Simulation summary

Pb3TiO4 (lead titanium oxide) [Pnma]; r2SCAN+U+rVV10; energy of formation -1.89 eV per atom
intermetallic Fe3Ru3Ag [Pmm2]; r2SCAN meta-GGA; energy of formation 0.05 eV per atom
PdTa2O7 [Cmmm]; r2SCAN+rVV10; energy of formation -2.10 eV per atom
Zr9CoPd9Pb8Bi [Imm2], (031) surface plane; DFT (PBEsol); surface energy 1.59 J/m²
Ag2RuCO2F6 [P-1]; HSE06 hybrid DFT; calculated band gap 2.34 eV
SrCoN (strontium cobalt nitride) [Cmcm]; r2SCAN meta-GGA; largest altermagnetic splitting 0.13 eV; mean altermagnetic splitting 0.013 eV; lead of the best altermagnetic order over the best other 8.5 meV per magnetic atom
WSb2F [P3]; r2SCAN+rVV10; energy of formation -0.78 eV per atom
AgNbF6 (silver niobium fluoride) [Fm-3m]; AFQMC on the volume (with the RPA's size correction); volume by AFQMC 20.49 Å³ per atom; correction by AFQMC to the volume 0.0 %
Sr2Be3Al2B2O11 [I-4m2], non-spin-polarized; r2SCAN meta-GGA; calculated band gap 6.23 eV
CoVWN4 [C2221]; r2SCAN meta-GGA; density 7.72 g/cm³; energy above competing phases 120 meV/atom; cohesive energy 5.69 eV/atom; states at Fermi level 0.02 per eV per atom
NiAs2S4 [P21/m]; r2SCAN+rVV10; calculated least direct gap 0.71 eV
YSi2N3 [Ima2]; r2SCAN meta-GGA; net moment 0.00 μB per atom